DFT results

YSc2N3 (space group P-3m1), H_{i} defect | the study of a defect (r2SCAN, against HSE06's band edges) | mid-gap defect formation energy in the most favourable chemical-potential limit 0.69 eV
Ge2SeS (space group Pmc21), Li_{Ge} defect | the study of a defect (r2SCAN+rVV10, against HSE06's band edges) | mid-gap defect formation energy in the most favourable chemical-potential limit 0.21 eV
Ca2Hf3O8 (space group C2/m), C_{i} defect | the study of a defect (r2SCAN, against HSE06's band edges) | mid-gap defect formation energy in the most favourable chemical-potential limit 4.01 eV | midgap interstitial formation energy E_form relative to the elemental phase 4.01 eV
Zn3BeS4 (space group R3m), Ag_{i} defect | the study of a defect (r2SCAN, against HSE06's band edges, with one trapped carrier's self-interaction removed) | mid-gap defect formation energy in the most favourable chemical-potential limit 2.09 eV | midgap interstitial formation energy E_form relative to the elemental phase 2.09 eV
MgHg2CdSe4 (space group I-42m), Ni_{i} defect | the study of a defect (r2SCAN+rVV10, against HSE06's band edges) | mid-gap defect formation energy in the most favourable chemical-potential limit 0.99 eV | midgap interstitial formation energy E_form relative to the elemental phase 0.70 eV
CaZnOS (space group P63mc), Pb_{Ca} defect | the study of a defect (r2SCAN, against HSE06's band edges) | mid-gap defect formation energy in the most favourable chemical-potential limit 0.42 eV
Mg4CdTe5 (space group P3m1), Na on Mg's site | the study of a defect (r2SCAN+rVV10, against HSE06's band edges, with one trapped carrier's self-interaction removed) | mid-gap defect formation energy in the most favourable chemical-potential limit 0.36 eV
Ag2Al2SeS3 (space group C2), Ni_{Al} defect | the study of a defect (r2SCAN, against HSE06's band edges) | mid-gap defect formation energy in the most favourable chemical-potential limit 0.90 eV
CoSbS (space group P213), Cd_{i} defect | the study of a defect (r2SCAN, against HSE06's band edges) | mid-gap defect formation energy in the most favourable chemical-potential limit 6.27 eV | midgap interstitial formation energy E_form relative to the elemental phase 5.17 eV
MgHg4S5 (space group I-4m2), Ni_{i} defect | the study of a defect (r2SCAN+rVV10, against HSE06's band edges) | mid-gap defect formation energy in the most favourable chemical-potential limit 0.95 eV | midgap interstitial formation energy E_form relative to the elemental phase 0.42 eV
orthorhombic KAlO2, Mg_{Al} defect | the study of a defect (r2SCAN, against HSE06's band edges, with one trapped carrier's self-interaction removed) | mid-gap defect formation energy in the most favourable chemical-potential limit 0.23 eV
KSO2Br (space group Pmmn), Rh_{S} defect | the study of a defect (r2SCAN+rVV10, against HSE06's band edges) | mid-gap defect formation energy in the most favourable chemical-potential limit 5.39 eV
Ag2MgSiTe4 (space group I-42m), Na_{Mg} defect | the study of a defect (r2SCAN+rVV10, against HSE06's band edges) | mid-gap defect formation energy in the most favourable chemical-potential limit 0.16 eV
n = 3 Ruddlesden–Popper Sr4Ti3O10, Lu_{Ti} defect | the study of a defect (r2SCAN, against HSE06's band edges, with one trapped carrier's self-interaction removed) | mid-gap defect formation energy in the most favourable chemical-potential limit 1.10 eV
Bi2MoO6 (space group Aea2), P_{i} defect | the study of a defect (r2SCAN, against HSE06's band edges, with one trapped carrier's self-interaction removed) | mid-gap defect formation energy in the most favourable chemical-potential limit -0.65 eV | midgap interstitial formation energy E_form relative to the elemental phase -3.81 eV
La3Ga5O12 (space group Ia-3d), S_{i} defect | the study of a defect (r2SCAN, against HSE06's band edges) | mid-gap defect formation energy in the most favourable chemical-potential limit 4.43 eV | midgap interstitial formation energy E_form relative to the elemental phase 4.03 eV